Calculated properties

AgRuAu2 in No. 119 / DFT-r2SCAN / density 14.92 g/cm³ / mean distance to the nearest neighbour 2.852 Å / lattice constant a 4.129 Å / lattice constant c 7.872 Å / mean distance from the Ag site to its 12 nearest neighbours 2.875 Å
ZrTa2Ru6In3 in Cmmm / DFT-r2SCAN / density 11.92 g/cm³ / mean distance to the nearest neighbour 2.722 Å / lattice constant a 4.524 Å / lattice constant b 13.58 Å / lattice constant c 6.370 Å / mean distance from Ta to its 8 nearest neighbours 2.714 Å
Pd3MgCu2 in No. 164 / DFT-r2SCAN / density 9.166 g/cm³ / mean distance to the nearest neighbour 2.627 Å / lattice constant a 2.807 Å / lattice constant c 12.49 Å / mean distance from the Mg site to its 12 nearest neighbours 2.741 Å
Y6ZnHg3In2 in No. 107 / DFT-r2SCAN / density 7.792 g/cm³ / mean distance to the nearest neighbour 3.185 Å / lattice constant a 5.172 Å / lattice constant c 22.79 Å / mean distance from Zn to its 14 nearest neighbours 3.380 Å / mean distance from Hg to its 14 nearest neighbours 3.404 Å